compound, symmetry, system, method, volume [Å³/atom]
indium aluminum phosphide (In6AlP7), I-4m2, -, PET-OMAD-S (machine-learned potential), 25
potassium scandium silver oxide (KSc2AgO4), C2/m, -3% axial strain in the [100] direction, PBEsol, 13